DFT results

r2SCAN+rVV10 predicts that O₂ adsorbed on H-terminated Ge(100)-(2×1) with one H per dimer atom (coverage 0.78 per nm², intact) (remark: at best metastable, as a reacted form is lower in r2SCAN+rVV10; a bond of the surface opens) has a shortest bond from adsorbate O to surface Ge of 1.82 Å and a largest change in O-O bond length on adsorption of 0.269 Å.